{"compound": "Y2B", "space_group": "R-3m", "system": "on the lattice of Y2C", "method": "DFT (PBEsol)", "N(E) within ~0.2 eV of E_F [states/eV per atom]": 1.627, "mean Fermi speed [10⁵ m/s]": 2.078, "polarization-averaged intraband plasma energy [eV]": 3.300, "Drude plasma frequency for light polarized in the basal plane [eV]": 3.620, "c-axis Drude plasma frequency [eV]": 2.541, "direction-averaged ρλ [10⁻¹⁶ Ω m²]": 10.87}